Computed values

Calculations on Cd-site Ti in CdTe with r2SCAN+rVV10 yield a distance from the Ti atom to its nearest neighbour, Te (charge +1) of 2.73 Å, a displacement of the Ti atom from the lattice site (charge +1) of 0.07 Å, a distance from the Ti atom to its nearest neighbour, Te (charge 0) of 2.78 Å and a displacement of the Ti atom from the lattice site (charge 0) of 0.05 Å.